{"compound": "Si–N scission of a water-solvated silicon nitride cluster (Si(NH2)F2-N(SiH3)2) by H3PO4 in combination with the H3O⁺ cation", "system": "3 additional explicit water molecules, 1 M preassociated etchant, associative pathway", "method": "ωB97M-V/C-PCM//B3LYP-D4", "remark": "this method missed its lab check; no saddle was found, so a constrained structure stands in for it", "G_rel of the 1st TS (forming Si–O bond, 25 °C, zero at separated reactants) [kJ/mol]": 13.4}
{"compound": "carbon-doped polar orthorhombic HfO2 (space group Pca2_1), C on 1.56% of anion sites, compensating V_O on 1.56% of O sites", "system": "stress: 0, cell: Hf32CO62, polarization reversal path: lowest found without constraints, formula units switched: 32", "method": "DFT-LDA", "remark": "not checked against measurements", "ΔEsw (switching barrier) [meV per formula unit]": 41.3}
{"compound": "amorphous In-Ga oxide (In:Ga = 1:5)", "system": "In atom (bonded to 4 O at 2.01 to 2.14 Å), defect-free, quenched sample 7", "method": "LAK on r²SCAN geometries", "remark": "such values missed their lab check, which had only other elements; a learned potential made the glass", "¹¹⁵In quadrupolar coupling constant C_Q [MHz]": -326}
{"compound": "AlAs (F-43m) at a substitutional Ge doping level of 6.8×10²⁰ cm⁻³ (Al-site dopant fraction x = 3.12%)", "system": "neutral dopants on a regular lattice, r2SCAN cell of the dopant-free crystal, SOC off", "method": "TASK on r²SCAN geometries", "remark": "not checked against measurements", "calculated ⟨E⟩ − Ev of the majority-spin impurity band in the bandgap [eV]": 1.99, "calculated E_min − E_VBM for the majority-spin impurity band in the gap [eV]": 1.70, "calculated top of the spin-up (majority) in-gap impurity band, referenced to the valence band top [eV]": 2.06, "in-gap impurity band filling (majority spin) [%]": 98, "dopant (Ge) contribution to the spin-majority defect band in the gap [%]": 31, "weight of the majority-spin in-gap impurity band on the neighbors of Ge [%]": 47}
{"compound": "monolayer MoTe2 with an adsorbed Re_6 cluster", "system": "no chemical reaction with the support", "method": "HSE06+D3(BJ)//r²SCAN+rVV10", "remark": "the same calculation in r2SCAN+rVV10 missed its lab check; rests on an intact structure that is metastable against reacting with the surface; the program warned about an electronic state", "relative energy of the upright or heaped isomer with respect to the flat-lying isomer [eV]": -3.06}
{"compound": "HfZrO4", "space_group": "Pc", "system": "La on Zr's site next to N on O's site, polar orthorhombic phase, Hf and Zr in alternate (001) planes, charge +1, spin 1/2, on the O site with 2 Hf and 2 Zr at a mean 2.19 Å, about C1 symmetry, nucleus: N with 1 O at 1.35 Å, 1 Hf at 2.14 Å, 1 Zr at 2.17 Å and 1 La at 2.67 Å, part of the defect and with the most spin", "method": "HSE06 hybrid DFT", "¹⁴N principal hyperfine coupling constant (smallest in magnitude) [MHz]": -9.41, "¹⁴N principal hyperfine coupling constant (middle by magnitude) [MHz]": -11.9, "principal ¹⁴N hyperfine coupling constant of largest magnitude [MHz]": 96.1, "core polarisation term of the ¹⁴N isotropic HFCC [MHz]": -35.5}
{"compound": "H at an interstitial site in amorphous In-Ga-Zn oxide (In:Ga:Zn = 2:2:1 at. ratio)", "system": "EF at CBM, ½H2 as reference state, 168-atom structure no. 8", "method": "DD-PBE0", "remark": "a learned potential made the glass; the activation energy is too high, to judge by measurements", "formation energy of the most stable site plus percolation barrier for migration, charge +1 [eV]": 0.58}
{"compound": "amorphous gallium-zinc oxide (1:2 Ga:Zn)", "system": "O atom (neighbours Ga at 1.86 Å (which has 4 O), Ga at 1.88 Å (4 O), Zn at 2.02 Å (4 O); 3.78 Å from the defect) at an O vacancy (charge 0; the missing O was bonded to 1 Ga and 2 Zn; nearest metals Zn at 1.4 Å, Ga at 1.5 Å, Zn at 2.2 Å, Ga at 3.2 Å and Ga at 3.5 Å), 1 eV smearing, energy calibration from the experimental ZnO peak position", "method": "LAK with a full core hole on r²SCAN geometries", "remark": "not checked against measurements; a learned potential made the glass", "X-ray absorption cross-section σ at O K-edge peak 1 of 2 [Mb]": 1.20, "oxygen K-edge photoabsorption cross section at peak 2 of 2 [Mb]": 0.38}
{"compound": "SiHF on the (100) surface of iridium", "method": "rev-vdW-DF2", "shortest Si–Ir bond length between adsorbate and surface [angstrom]": 2.38, "F-Si bond length of the adsorbed species [angstrom]": 1.61, "Si-H bond length of the adsorbed species [angstrom]": 1.49}
{"compound": "wurtzite AlN", "space_group": "P63mc", "system": "(Hf_Al–Si_Al) defect complex, minimum-energy configuration at every charge state", "method": "HSE06 hybrid DFT", "remark": "not checked against measurements", "relaxation volume of the defect with charge +1, electron chemical potential at the VBM [Å3]": 5.4, "relaxation volume of the defect with charge +1, electron chemical potential at the CBM [Å3]": 12.4, "dE_f/dε_∥ ((001) biaxial strain, tension positive, charge state +1, EF = E_VBM) [meV/%]": -89, "dE_f/dε for uniaxial stress ∥ [100] (ε > 0 in tension, q = +1, EF = E_VBM, min. over orientations) [meV/%]": -68, "max. dE_f/dε over orientations (uniaxial stress ∥ [100], tensile ε > 0, q = +1, EF = E_VBM) [meV/%]": -6}
{"compound": "Ir substituted for a single top-layer Ti atom at the Si/Ti-terminated (131) face of C54-structured TiSi2", "system": "lattice constants ordered a < b < c", "method": "rev-vdW-DF2", "Δz of Ir from the topmost clean-surface atoms (positive outward) [angstrom]": -0.44, "shift of Ir from its lattice site [angstrom]": 0.41, "r(Ir–nearest Si) [angstrom]": 2.46, "r(Ir–nearest Ti) [angstrom]": 2.81, "Bader charge on Ir [e]": -1.39, "Δr_max (host atoms) [angstrom]": 0.19}
{"compound": "gaseous Ni(MeCp)(allyl)", "system": "name: (allyl)(methylcyclopentadienyl)nickel", "method": "G0W0@ωB97X-D3(BJ)//ωB97X-D3(BJ)", "remark": "not checked against measurements", "binding energy of the occupied level numbered 19 from the HOMO, degenerate sets counted once [eV]": 17.8, "binding energy of the occupied level numbered 20 from the HOMO, degenerate sets counted once [eV]": 18.5, "binding energy of the occupied level numbered 21 from the HOMO, degenerate sets counted once [eV]": 21.3, "binding energy of the occupied level numbered 22 from the HOMO, degenerate sets counted once [eV]": 22.3, "binding energy of the occupied level numbered 23 from the HOMO, degenerate sets counted once [eV]": 23.7, "binding energy of the occupied level numbered 24 from the HOMO, degenerate sets counted once [eV]": 25.2}